Calculated properties

Q: What does r2SCAN+rVV10 give for F6Fe2V (P42/mnm, no. 136)?
A: The maximum atomic magnetic moment μ_max is 3.39 μB, the spontaneous magnetization is 0.00 T and the energy advantage of parallel spin alignment over the best alternative arrangement is -45 meV per magnetic atom.